{"formula": "tetragonal Ba2ZnN2(110)/chalcopyrite CuAlTe2(110) heterostructure", "xc": "r²SCAN+rVV10 with HSE06 band edges", "valence band offset ΔE_v (positive if lower in CuAlTe2) [eV]": -0.324, "conduction band offset ΔE_c (positive if lower in CuAlTe2) [eV]": -1.25}
{"formula": "tetragonal TmOI(001)/tetragonal CuGaSe2(110) heterostructure", "xc": "r²SCAN+rVV10 with HSE06 band edges", "remark": "4f levels left out", "valence band offset ΔE_v (positive if lower in CuGaSe2) [eV]": -0.963, "conduction band offset ΔE_c (positive if lower in CuGaSe2) [eV]": 1.69}
{"formula": "trigonal Pr2O2S(0001)/cubic InP(111)B heterostructure", "xc": "r²SCAN+rVV10 with HSE06 band edges", "remark": "4f levels left out", "valence band offset ΔE_v (positive if lower in InP) [eV]": -0.635, "conduction band offset ΔE_c (positive if lower in InP) [eV]": 1.86}
{"formula": "Fd-3m MgAl2O4(110) on Pm-3m CsCl(110)", "xc": "r²SCAN+rVV10 with HSE06 band edges", "valence band offset ΔE_v (positive if lower in CsCl) [eV]": 0.0121, "conduction band offset ΔE_c (positive if lower in CsCl) [eV]": 0.694}
{"formula": "P4/nmm SrTiN2(001) on Pnma Sb2Se3(100)", "xc": "r²SCAN+rVV10 with HSE06 band edges", "valence band offset ΔE_v (positive if lower in Sb2Se3) [eV]": 0.900, "conduction band offset ΔE_c (positive if lower in Sb2Se3) [eV]": 1.48}
{"formula": "trigonal CaMg2Sb2(0001)/hexagonal MoSe2(0001) heterostructure", "xc": "r²SCAN+rVV10 with HSE06 band edges", "valence band offset ΔE_v (positive if lower in MoSe2) [eV]": 1.33, "conduction band offset ΔE_c (positive if lower in MoSe2) [eV]": 1.10}
{"formula": "orthorhombic InPO4(011)/cubic BN(110) heterostructure", "xc": "r²SCAN+rVV10 with HSE06 band edges", "valence band offset ΔE_v (positive if lower in BN) [eV]": -0.938, "conduction band offset ΔE_c (positive if lower in BN) [eV]": -2.20}
{"formula": "cubic MgAl2O4(111)/hexagonal Al5C3N(0001) heterostructure", "xc": "r²SCAN+rVV10 with HSE06 band edges", "valence band offset ΔE_v (positive if lower in Al5C3N) [eV]": -2.53, "conduction band offset ΔE_c (positive if lower in Al5C3N) [eV]": 2.44}